Calculated properties

According to r2SCAN, perovskite YGaO₃ [Pnma] has a volume of 11.0 Å³/atom.